Computed values

compound; case; functional; remark; result
polar orthorhombic (Pca21) ZrO2 with Gd on 6.25% of the cation sites and compensating vacancies on 1.56% of the O sites; (111) film at +1% biaxial strain, one quasi-random Zr30Gd2O63 cell, lowest unconstrained path found for polarization reversal in 32 formula units; LDA; not checked against measurements; switching barrier 10.9 meV per formula unit
carbon-doped oxide (SiCOH) with two CH3 for every three Si (amorphous Si27C18O45H54 model); reaction Si-O + H2S → Si-SH + H-O of one molecule with one Si-O bond, attack at the Si of one SiO3C1 unit, 1.62 Å bond taken as typical, leaving O shared by 2 Si with a bridging angle of 150°; rev-vdW-DF2 on r2SCAN+rVV10 geometries; "not checked against measurements; the glass is a bond-switching model"; energy of the molecule beside the bond before it reacts (relative to the free gas and the empty glass) -0.29 eV